Calculated properties

Formula & Symmetry & Theory & Remark & Energy of mixing from Ba3RuO5 and Sr3RuO5 in the Immm structure [meV/atom] \\
\hline
orthorhombic Ba₂SrRuO₅ & Immm & PBEsol & doubtful: the cell and its end members may not have kept one structure & 51.47 \\